Computed values

## CsMg3ZnPAs2 (space group Pmm2)
PBEsol results
remark: doubtful: the cell is unstable against strain in DFT
shear modulus (Hill average): 18.11 GPa
Young's modulus (Hill average): 45.71 GPa
Poisson's ratio (Hill average): 0.262
longitudinal speed of sound in a polycrystal: 3.838 km/s
transverse speed of sound in a polycrystal: 2.181 km/s
elastic Debye temperature: 248.1 K

## BaB2GeO6 (space group R-3)
PBEsol results
shear modulus (Hill average): 49.61 GPa
Young's modulus (Hill average): 130.7 GPa
elastic constant C11: 269.2 GPa
elastic constant C12: 79.47 GPa
elastic constant C13: 84.83 GPa

## monoclinic Zr$_{2}$TiPtSi$_{4}$ (space group Pm)
PET-OMat-S (machine-learned potential) results
shear modulus (Hill average): 52.32 GPa
Young's modulus (Hill average): 139.7 GPa
Poisson's ratio (Hill average): 0.335
longitudinal speed of sound in a polycrystal: 5.547 km/s
transverse speed of sound in a polycrystal: 2.763 km/s
elastic Debye temperature: 364.2 K

## rhombohedral In$_{6}$AlP$_{7}$ (space group R3m)
PET-OMat-S (machine-learned potential) results
shear modulus (Hill average): 32.43 GPa
Young's modulus (Hill average): 82.64 GPa
elastic constant C11: 110.1 GPa
elastic constant C12: 39.13 GPa
elastic constant C13: 32.10 GPa
elastic constant C33: 121.8 GPa

## tetragonal MgZn$_{2}$S$_{2}$Se (space group I$\bar{4}$m2)
PET-MAD-S 1.6 (machine-learned potential) results
shear modulus (Hill average): 27.82 GPa
Young's modulus (Hill average): 73.03 GPa
elastic constant C11: 111.3 GPa
elastic constant C12: 29.94 GPa
elastic constant C13: 53.55 GPa
elastic constant C33: 87.45 GPa

## MgBeSn2P4 (space group I-4)
PET-OMAD-S (machine-learned potential) results
shear modulus (Hill average): 31.95 GPa
Young's modulus (Hill average): 82.51 GPa
elastic constant C11: 90.97 GPa
elastic constant C12: 51.98 GPa
elastic constant C13: 51.45 GPa
elastic constant C33: 101.5 GPa

## monoclinic ZnV$_{2}$Te$_{4}$ (space group C2/m)
MACE-MPA-0 (machine-learned potential) results
shear modulus (Hill average): 16.18 GPa
Young's modulus (Hill average): 43.04 GPa
Poisson's ratio (Hill average): 0.330
longitudinal speed of sound in a polycrystal: 3.125 km/s
transverse speed of sound in a polycrystal: 1.575 km/s
elastic Debye temperature: 180.7 K

## orthorhombic ordered PtSi$_{0.5}$Ge$_{0.5}$ (space group Pmc2$_{1}$)
PET-OMAD-S (machine-learned potential) results
shear modulus (Hill average): 52.60 GPa
Young's modulus (Hill average): 143.3 GPa
highest zone-centre vibration of the computed cell: 379.8 cm⁻¹
energy of mixing from PtSi and PtGe in the Pnma structure: 15.57 meV/atom
Poisson's ratio (Hill average): 0.362
longitudinal speed of sound in a polycrystal: 4.301 km/s

## tetragonal ScRhAg$_{2}$ (space group I4/mmm)
PET-OMat-S (machine-learned potential) results
shear modulus (Hill average): 46.57 GPa
Young's modulus (Hill average): 123.2 GPa
elastic constant C11: 157.6 GPa
elastic constant C12: 118.3 GPa
elastic constant C13: 86.91 GPa
elastic constant C33: 148.7 GPa

## CaAuAg (space group Imm2)
PET-OMAD-S (machine-learned potential) results
shear modulus (Hill average): 17.04 GPa
Young's modulus (Hill average): 47.07 GPa
Poisson's ratio (Hill average): 0.381
longitudinal speed of sound in a polycrystal: 3.187 km/s
transverse speed of sound in a polycrystal: 1.396 km/s
elastic Debye temperature: 167.9 K

## trigonal zinc hexafluorostannate (space group P312)
PET-MAD-S 1.6 (machine-learned potential) results
shear modulus (Hill average): 32.27 GPa
Young's modulus (Hill average): 80.84 GPa
elastic constant C11: 81.38 GPa
elastic constant C12: 29.80 GPa
elastic constant C13: 41.02 GPa
elastic constant C33: 114.8 GPa

## monoclinic Y$_{4}$Hf$_{3}$ZrAs$_{4}$ (space group C2/m)
PET-OMat-S (machine-learned potential) results
shear modulus (Hill average): 51.57 GPa
Young's modulus (Hill average): 130.3 GPa
Poisson's ratio (Hill average): 0.264
longitudinal speed of sound in a polycrystal: 4.468 km/s
transverse speed of sound in a polycrystal: 2.532 km/s
elastic Debye temperature: 298.9 K

## tetragonal ZrGa$_{2}$Al (space group I$\bar{4}$m2)
SevenNet-l3i5 (machine-learned potential) results
shear modulus (Hill average): 35.68 GPa
Young's modulus (Hill average): 96.58 GPa
elastic constant C11: 155.1 GPa
elastic constant C12: 125.6 GPa
elastic constant C13: 64.83 GPa
elastic constant C33: 172.3 GPa

## monoclinic nickel diarsenide (space group C2/c)
PBEsol results
shear modulus (Hill average): 50.29 GPa
Young's modulus (Hill average): 127.4 GPa
Poisson's ratio (Hill average): 0.266
longitudinal speed of sound in a polycrystal: 4.830 km/s
transverse speed of sound in a polycrystal: 2.726 km/s

## cubic IrCuAl$_{2}$ (space group Fm$\bar{3}$m)
MACE-MPA-0 (machine-learned potential) results
shear modulus (Hill average): 40.80 GPa
Young's modulus (Hill average): 114.2 GPa
elastic constant C11: 202.3 GPa
elastic constant C12: 182.8 GPa
elastic constant C44: 94.26 GPa
Poisson's ratio (Hill average): 0.399

## rhombohedral Lu$_{4}$SiGe$_{3}$O$_{14}$ (space group R$\bar{3}$m)
MACE-MPA-0 (machine-learned potential) results
shear modulus (Hill average): 114.9 GPa
Young's modulus (Hill average): 291.0 GPa
elastic constant C11: 353.4 GPa
elastic constant C12: 128.7 GPa
elastic constant C13: 132.3 GPa
elastic constant C33: 372.7 GPa

## tetragonal CsLiCdSe$_{2}$ (space group I$\bar{4}$m2)
PET-OMat-S (machine-learned potential) results
shear modulus (Hill average): 11.62 GPa
Young's modulus (Hill average): 29.35 GPa
elastic constant C11: 47.27 GPa
elastic constant C12: 8.40 GPa
elastic constant C13: 11.81 GPa
elastic constant C33: 29.94 GPa

## Sc2ZrIn (space group Pmm2)
PET-OMat-S (machine-learned potential) results
shear modulus (Hill average): 29.06 GPa
Young's modulus (Hill average): 75.80 GPa
Poisson's ratio (Hill average): 0.304
longitudinal speed of sound in a polycrystal: 4.428 km/s
transverse speed of sound in a polycrystal: 2.349 km/s
elastic Debye temperature: 273.5 K

## orthorhombic nickel trialuminide (space group Pmmm)
PET-OMAD-S (machine-learned potential) results
shear modulus (Hill average): 45.38 GPa
Young's modulus (Hill average): 120.5 GPa
Poisson's ratio (Hill average): 0.327
longitudinal speed of sound in a polycrystal: 6.478 km/s
transverse speed of sound in a polycrystal: 3.282 km/s
elastic Debye temperature: 457.1 K
measured: NiAl3 (Pnma): Young's modulus 143 GPa

## Zr3ZnGa3Ge2 (space group P-62m)
MACE-MPA-0 (machine-learned potential) results
shear modulus (Hill average): 30.42 GPa
Young's modulus (Hill average): 83.48 GPa
elastic constant C11: 126.3 GPa
elastic constant C12: 105.9 GPa
elastic constant C13: 79.67 GPa
elastic constant C33: 205.3 GPa

## SnSi5 (space group Cmc21)
PBEsol results
shear modulus (Hill average): 37.19 GPa
Young's modulus (Hill average): 94.79 GPa
Poisson's ratio (Hill average): 0.275
Vickers hardness (empirical estimate): 5.615 GPa
longitudinal speed of sound in a polycrystal: 6.270 km/s

## orthorhombic magnesium gallium oxide (space group Cmcm)
MACE-MPA-0+D3(BJ) (machine-learned potential) results
shear modulus (Hill average): 88.29 GPa
Young's modulus (Hill average): 228.9 GPa
highest zone-centre vibration of the computed cell: 684.1 cm⁻¹
Poisson's ratio (Hill average): 0.296
longitudinal speed of sound in a polycrystal: 7.324 km/s
transverse speed of sound in a polycrystal: 3.939 km/s

## rhombohedral Pb$_{4}$CdSe$_{2}$Te$_{3}$ (space group R3m)
PET-OMat-S (machine-learned potential) results
shear modulus (Hill average): 13.49 GPa
Young's modulus (Hill average): 36.60 GPa
elastic constant C11: 59.43 GPa
elastic constant C12: 36.36 GPa
elastic constant C13: 32.41 GPa
elastic constant C33: 61.30 GPa

## rhombohedral Mg$_{2}$InAl$_{3}$O$_{8}$ (space group R$\bar{3}$m)
PET-OMat-S (machine-learned potential) results
shear modulus (Hill average): 66.75 GPa
Young's modulus (Hill average): 176.0 GPa
elastic constant C11: 276.7 GPa
elastic constant C12: 114.3 GPa
elastic constant C13: 82.23 GPa
elastic constant C33: 346.1 GPa

## tetragonal Hf$_{3}$MoRu$_{2}$ (space group P4/mmm)
MACE-MPA-0 (machine-learned potential) results
shear modulus (Hill average): 80.62 GPa
Young's modulus (Hill average): 211.7 GPa
elastic constant C11: 348.7 GPa
elastic constant C12: 123.7 GPa
elastic constant C13: 107.0 GPa
elastic constant C33: 326.9 GPa

## rhombohedral PdIn (space group R$\bar{3}$m)
PET-OMAD-S (machine-learned potential) results
shear modulus (Hill average): 35.70 GPa
Young's modulus (Hill average): 97.89 GPa
elastic constant C11: 149.7 GPa
elastic constant C12: 114.8 GPa
elastic constant C44: 57.46 GPa
Poisson's ratio (Hill average): 0.371

## monoclinic Mg$_{4}$CdZnO$_{6}$ (space group Pm)
PBEsol0 results
shear modulus (Hill average): 30.79 GPa
Young's modulus (Hill average): 84.15 GPa
highest zone-centre vibration of the computed cell: 703.5 cm⁻¹
energy of mixing from Mg5ZnO6 and Cd5ZnO6 in the P-4m2 structure: 9.752 meV/atom
Poisson's ratio (Hill average): 0.366
longitudinal speed of sound in a polycrystal: 6.527 km/s

## NaInAs2O7 (space group C2)
PBEsol results
shear modulus (Hill average): 36.96 GPa
Young's modulus (Hill average): 97.56 GPa
Poisson's ratio (Hill average): 0.320
longitudinal speed of sound in a polycrystal: 5.557 km/s
transverse speed of sound in a polycrystal: 2.859 km/s

## trigonal ZrWSSe$_{3}$ (space group P3m1)
GFN1-xTB (tight binding) results
remark: doubtful: it relaxed to a cell whose proportions differ from the given one's by over 8%
shear modulus (Hill average): 21.37 GPa
Young's modulus (Hill average): 56.48 GPa
elastic constant C11: 133.6 GPa
elastic constant C12: 47.01 GPa
elastic constant C13: 16.51 GPa

## LaPt2Cu2 (space group P4/mmm)
MACE-MPA-0 (machine-learned potential) results
shear modulus (Hill average): 23.26 GPa
Young's modulus (Hill average): 64.95 GPa
elastic constant C11: 150.3 GPa
elastic constant C12: 43.50 GPa
elastic constant C13: 108.5 GPa
elastic constant C33: 195.8 GPa

## trigonal LaAuZnSb$_{2}$ (space group P3m1)
PET-OMat-S (machine-learned potential) results
shear modulus (Hill average): 23.85 GPa
Young's modulus (Hill average): 61.75 GPa
elastic constant C11: 95.51 GPa
elastic constant C12: 34.21 GPa
elastic constant C13: 33.66 GPa
elastic constant C33: 64.75 GPa

## tetragonal Na$_{2}$AsH (space group I4mm)
PET-OMAD-S (machine-learned potential) results
shear modulus (Hill average): 9.56 GPa
Young's modulus (Hill average): 24.65 GPa
elastic constant C11: 44.00 GPa
elastic constant C12: 8.55 GPa
elastic constant C13: 8.79 GPa
elastic constant C33: 36.09 GPa